- amorphous InGaZnO4 with a low mass density of 4.75 g cm⁻³, O atom (bonded to 1 In, 1 Ga and 1 Zn at 1.78 to 2.14 Å), defect-free, quenched sample 5: r2SCAN with semicore states (remark: such values missed their lab check; a learned potential made the glass; the sign means little, as η is near 1) oxygen-17 quadrupolar coupling C_Q 3.76 MHz
- non-crystalline Ga2O3, O atom (bonded to 4 Ga at 1.84 to 2.15 Å), defect-free, quenched sample 1: r2SCAN with semicore states (remark: such values missed their lab check; a learned potential made the glass; the sign means little, as η is near 1) oxygen-17 quadrupolar coupling C_Q 2.66 MHz